Compound; Symmetry; System; Theory; Remark; Defect formation energy [eV]
trigonal FeCo8Ni3; P-31m; neutral antisite iron on the nickel sublattice (site 1 of 2), 36-atom host supercell, chemical potentials taken from the elemental phases; r2SCAN; -; -0.04
SrCa3Zn8; P3m1; neutral Zn vacancy (site 2 of 4), 36-atom cell, from the pure elements; r2SCAN; -; 1.50
orthorhombic IrCuAl2; Cmme; neutral vacant iridium site, 32-atom host supercell, chemical potentials taken from the elemental phases; r²SCAN+rVV10; -; 3.67
rhombohedral BiGaSnTe; R3m; neutral vacant bismuth site, 28-atom host supercell, chemical potentials taken from the elemental phases; HSE06+D3(BJ); doubtful: it includes the strain energy of another functional's geometry; 1.38
SrCaMgPAs; Cmc21; neutral Sr vacancy, 60-atom cell, from the pure elements; HSE06; doubtful: it includes the strain energy of another functional's geometry; 5.35
cubic VWMoMn; F-43m; neutral antisite vanadium on the manganese sublattice, 32-atom host supercell, chemical potentials taken from the elemental phases; r2SCAN; doubtful: the cells may be in different spin or electronic states, so their differences needn't come from the stated change; -1.25
Sr2Ir5Ge4; Fmmm; neutral Ir vacancy (site 2 of 3), 33-atom cell, from the pure elements; r2SCAN; -; 1.04
LiFePb2O6; R3; neutral Pb-on-Fe antisite, 40-atom cell, from the pure elements; TPSS; doubtful: it includes the strain energy of another functional's geometry; 2.24
tetragonal HfNbO4; P-42_1m; neutral vacant hafnium site, 24-atom host supercell, chemical potentials taken from the elemental phases; MACE-MPA-0 (machine-learned potential); -; 4.35
MoCuAl10; P-1; neutral Cu-on-Al antisite (next to 10 Al, 1 Cu and 1 Mo), 36-atom cell, from the pure elements; r2SCAN; -; -0.40
tetragonal Co4PdSe8; I-4m2; neutral vacant selenium site (4-fold site), 26-atom host supercell, chemical potentials taken from the elemental phases; r²SCAN+rVV10; doubtful: it includes the strain energy of another functional's geometry; 2.42
orthorhombic In3P2As; Pmm2; neutral vacant phosphorus site (site 1 of 3), 24-atom host supercell, chemical potentials taken from the elemental phases; LDA; doubtful: it includes the strain energy of another functional's geometry; 2.58